Computed values

Task: estimate the r²SCANh result for NbZr7Pb8O24 (Pm-3m).
Answer: volume 14 Å³/atom

Task: estimate the r2SCAN meta-GGA result for Hf2NiN2 (P-3m1).
Answer: bulk modulus K 137 GPa

Task: estimate the r²SCAN+rVV10 result for a SnIn5Sb3Te(03-1) slab (P1).
Answer: γ_surf 0.5 J/m²

Task: estimate the r²SCAN+U+rVV10 result for Mn2As3O6Cl (P2/c).
Answer: volume 16 Å³/atom

Task: estimate the r2SCAN meta-GGA result for ReSn11Sr4O16 (P1).
Answer: formation energy -1.7 eV per atom

Task: estimate the r²SCAN+U result for VAl2O4 (Imma).
Answer: maximum local magnetic moment 2.13 μ_B, net magnetization 0.00 T and energy gain of the FM state over the most stable alternative spin configuration -229 meV per magnetic atom

Task: estimate the r2SCAN meta-GGA result for the (103) surface of HfNiSi2 (P4/nmm) (no spin).
Answer: γ_surf 1.9 J/m²

Q: What does r2SCAN meta-GGA give for Ta4Cr3 (P6/mmm)?
A: The maximum local magnetic moment is 1.19 μ_B, the net magnetization is 0.03 T, the magnitude of the spin polarisation P at the Fermi energy is 5 % and the energy gain of the FM state over the most stable alternative spin configuration is -4 meV per magnetic atom.

Task: estimate the r2SCAN meta-GGA result for a TiHf2Si2(111) slab (P4/mbm).
Answer: workfunction 4.2 eV

Q: What does the study of doping limits (r²SCAN, against HSE06's band edges) give for VTaO5 (Pnma)?
A: The n-type dopability limit below the conduction-band minimum (CBM) is -0.30 eV and the p-type doping limit relative to the valence band maximum is 1.47 eV.

Task: estimate the learned potential, on a structure that it relaxed and DFT didn't result for a Ni2ScGe(11-20) slab (P63/mmc).
Answer: ΔE_O* (MLFF energy and relaxation, not DFT-relaxed) -1.629 eV

Q: What does r2SCAN meta-GGA give for TiMg2O4 (Ima2)?
A: The formation energy is -3.1 eV per atom.
Experimentally, TiMg2O4 (Fd-3m) has a formation enthalpy of -2164 kJ/mol (298 K).

Task: estimate the a fit to the RPA's screening (on r²SCAN's bands) result for cubic CdTe.
Answer: inverse screening length μ 1.13 Å⁻¹

Q: What does r2SCAN meta-GGA give for the (001) surface of β-Cu2V2O7 (C2/c)?
A: The γ_surf is 0.7 J/m².

Q: What does r2SCAN meta-GGA give for AlGaN2 (P3m1) (remark: no self-trapped carrier was found)?
A: The self-trapped hole (STH) binding energy is 0.00 eV.

Task: estimate the HSE06 hybrid DFT result for Mg2Cd2Te3Se (C2).
Answer: calculated minimum direct band gap 2.32 eV and calculated electronic band gap E_g with SOC included 2.09 eV

Task: estimate the r2SCAN meta-GGA result for a neutral nitrogen monovacancy in Na3BN2 (P21/c).
Answer: ΔM_tot per vacancy 0.00 μ_B

Task: estimate the HSE06+D3 result for Cd4TeSe2S (I-42m).
Answer: volume 28 Å³/atom

Task: estimate the r2SCAN meta-GGA result for a CdHgMg2Se4(102) slab (I-42m).
Answer: γ_surf 0.4 J/m²

Task: estimate the r2SCAN meta-GGA result for HgK2GeTe4 (I-42m).
Answer: volume 34 Å³/atom

Task: estimate the r²SCANh result for Cu16Zn8Ge7SiS32 (P-42m).
Answer: formation energy -0.6 eV per atom

Q: What does r²SCAN+rVV10 give for Ga2BiTe (P4/mmm)?
A: The bulk modulus K is 57 GPa.

Task: estimate the r2SCAN meta-GGA result for Ga8Ti12ON3 (R32) (spin polarisation off).
Answer: volume 13 Å³/atom

Task: estimate the r2SCAN meta-GGA result for a Cu2MgLa(0001) slab (P63/mmc).
Answer: DFT-r2SCAN adsorption energy of atomic sulfur -3.803 eV